When V_Si near the Al2O3/4H-SiC(0001) interface (Si-face (0001) 4H-SiC/Al2O3 interface 1, 0.8 Å into the 4H-SiC, 3C+1O coordination) is calculated with HISS (remark: one site in one model; a metastable level in HSE06; the defect moves or rebonds away from this site; not converged with the cell's size; the same calculation in HSE06 missed its lab check), the position of the -3/-4 charge transition level relative to the valence-band maximum of 4H-SiC is 1.53 eV.
We ran HSE06 on Si in place of C close to the boundary between the SiO2 film and the 4H-SiC(11-20) substrate (4H-SiC side of interface 1, depth 2.0 Å, site with 4 Si neighbors) (remark: one site in one model; one charge is only metastable; includes a wider rearrangement of the stack; this method missed its lab check) and found that its position of the 0/-1 charge transition level relative to the valence-band maximum of 4H-SiC is 3.26 eV, its 0/-1 defect level measured down from the conduction-band bottom of 4H-SiC is -0.12 eV, its 0/-1 trap level above the valence band edge of amorphous SiO2 is 5.66 eV, its (0/-1) charge transition level below the CBM of amorphous SiO2 is 1.82 eV, its position of the -1/-2 charge transition level relative to the valence-band maximum of 4H-SiC is 3.45 eV and its -1/-2 defect level measured down from the conduction-band bottom of 4H-SiC is -0.32 eV.